First-principles data

| Crystal | Case | Functional | Remark | Vertical (Franck–Condon) transition level from charge state +1 to 0, above E_V of Si [eV] | Reorganization energy in the final charge state, q = +1 → 0 [eV] | Vertical (Franck–Condon) transition level from charge state 0 to +1, above E_V of Si [eV] | Reorganization energy in the final charge state, q = 0 → +1 [eV] | 1D configuration coordinate offset ΔQ, charge states +1/0 [amu^½ Å] |
|---|---|---|---|---|---|---|---|---|
| interstitially incorporated H close to where the SiO2 film meets the Si(001) substrate in model 2 | d = 0.1 Å into Si from interface 2, 2-fold Si coordination for q = +1, 1-fold for q = -1 | HSE06 | one site in one model; this method missed its lab check; includes rebonding | 1.10 | 0.47 | 0.01 | 0.62 | 3.7 |